Calculated properties

When ruthenium substituted for nickel at the coincidence interface of NiAl(110) and oxygen-terminated alpha-quartz SiO₂(0001) (A = 1.74 nm² per solute, coincidence lattice of 15:8 surface meshes, azimuthal rotation 30°, SiO₂ strained by 2.9% and 0.8%) is calculated with r2SCAN meta-GGA (remark: not checked against measurements; an idealized interface, with no sites tried inside the SiO2; the partner has distorted; the fracture surfaces are metastable; the conductor would break within itself first; the bare oxygen-rich face may have a lower form), the free-surface segregation energy from a substitutional site in bulk NiAl (negative if bound) (solute on the NiAl fracture surface) is -0.35 eV.
We ran r2SCAN meta-GGA on W substituting for Ni at the Σ3 (112)[11̄0] symmetric tilt grain boundary in NiAl with the CsCl structure (areal solute density 1/0.80 nm⁻²) (remark: not checked against measurements) and found that its free-surface segregation energy from a substitutional site in bulk NiAl (negative if bound) (solute left where the cleavage finds it) is 0.27 eV.